{"compound": "tetragonal CsNa2AgO2", "space_group": "I4/mmm, no. 139", "method": "LDA", "formation energy [eV atom⁻¹]": -1.28}
{"compound": "trigonal Ta3Ru2CN4", "space_group": "P3m1, no. 156", "method": "BEEF-vdW", "formation energy [eV atom⁻¹]": -0.21}
{"compound": "triclinic MgGa2SSe3", "space_group": "P1, no. 1", "method": "HSE06", "formation energy [eV atom⁻¹]": -0.95}
{"compound": "tetragonal UCuSb2", "space_group": "P4/nmm, no. 129", "method": "PBEsol", "formation energy [eV atom⁻¹]": -0.18}
{"compound": "trigonal Ta2WVSe8", "space_group": "P3m1, no. 156", "method": "HSE06", "remark": "doubtful: it includes the strain energy of another functional's geometry", "formation energy [eV atom⁻¹]": -0.83}
{"compound": "triclinic Mg4TiSnO8", "space_group": "P-1, no. 2", "method": "PBEsol", "formation energy [eV atom⁻¹]": -2.59}
{"compound": "C40 tantalum digermanide", "method": "OFR2", "formation energy [eV atom⁻¹]": -0.21}
{"compound": "orthorhombic TiRu2Al5", "space_group": "Pmmm, no. 47", "method": "LDA", "formation energy [eV atom⁻¹]": -0.41}
{"compound": "rhombohedral TlRbSn2O3", "space_group": "R-3m, no. 166", "method": "LDA", "remark": "doubtful: it includes the strain energy of another functional's geometry", "formation energy [eV atom⁻¹]": -1.33}
{"compound": "tetragonal Zr5IrGa2", "space_group": "I4/mmm, no. 139", "method": "r²SCAN", "formation energy [eV atom⁻¹]": -0.48}
{"compound": "trigonal Ta2SnS2Se4", "space_group": "P3m1, no. 156", "method": "LDA", "formation energy [eV atom⁻¹]": -0.63}
{"compound": "trigonal Zn2Ga2S2Se3", "space_group": "P-3m1, no. 164", "method": "LDA", "formation energy [eV atom⁻¹]": -0.61}